According to PBEsol, ZrNb3 (space group Cmmm, no. 65) has an a of 3.298 Å, a unit-cell parameter b of 4.778 Å, a unit-cell edge length c of 9.376 Å, a crystallographic density D_x of 8.316 g cm⁻³, a mean nearest-neighbour distance of 2.794 Å and a shortest bond length from Zr to its first coordination sphere of 2.903 Å.